Computed values

(110) cubic CoMn surface [Pm-3m], 4.0 Å thick film by optB86b-vdW (remark: doubtful: it includes the strain energy of another functional's geometry) => E_surf 2.82 J/m^2
(10-10) GaN surface, 8.4 Å thick film by PET-OMat-S (machine-learned potential) => E_surf 1.57 J/m^2
TlPbI3 [Cmcm], (110) surface, 4.4 Å film by MACE-MPA-0 (machine-learned potential) => E_surf 0.16 J/m^2
(110) orthorhombic MoWSi4 surface [Cmme], 3.9 Å thick film by GGA-PBE => E_surf 2.42 J/m^2
InAlAsSb [R3m], (11-20) surface, 7.9 Å film by DFT-LDA => E_surf 0.53 J/m^2
Na2Au [I4/mcm], (101) surface, 10.9 Å film by PET-OMAD-S (machine-learned potential) => E_surf 0.41 J/m^2
VN [F-43m], (110) surface, 7.7 Å film by r2SCAN+rVV10 (remark: doubtful: it includes the strain energy of another functional's geometry) => E_surf 1.90 J/m^2
(11-20) rhombohedral ZnMgSSe surface [R3m], 4.0 Å thick film by WC (remark: doubtful: it includes the strain energy of another functional's geometry) => E_surf 0.44 J/m^2